DFT results

Within r2SCAN+rVV10, a surface Ta atom (bonded to 10 Ta, and to O of the adsorbate; 0.1 Å above the adsorbate-free surface's top heavy atom; one of 7 alike) beside reacted RuO4 (split into ORu (on Ta) and 3 × O (on Ta)) on bare Ta(110) slab (areal coverage of 0.81 per square nanometer) (remark: other products may be lower) is found to have a shortest Ta–Ta bond of 2.73 angstrom, a longest Ta–Ta bond of 3.45 angstrom and a d(Ta–O_ads) of 2.01 angstrom.